Compound & Symmetry & System & Theory & Remark & Result \\
\hline
monoclinic HfO2(001) on amorphous SiO2 & - & O atom (bonded to 1 Si at 1.62 Å and 2 Hf at 2.08 to 2.52 Å; 2.8 Å from the defect's centre; 0.2 Å into the monoclinic HfO2 from the interface) at an O vacancy (charge -1; spin moment 1 μB; 0.6 Å into the amorphous SiO2 from the interface) in a stack & PBEsol ΔSCF on HSE06 geometries & atoms' shifts narrowly missed their lab check; one small model of the interface & contribution of initial-state effects to the oxygen 1s XPS shift compared with the same atom without the defect -0.36 eV; final-state component of the O 1s CLS vs. the same atom in the defect-free cell -0.07 eV \\
Ti₂AlC & P6₃/mmc & chromium diffusion by exchange with a vacancy, Al-site substitutional–vacancy pair, vacancy also on the Al site & RPBE on r2SCAN geometries & the same calculation in r2SCAN missed its lab check & diffusion activation energy at constant vacancy concentration 0.72 eV \\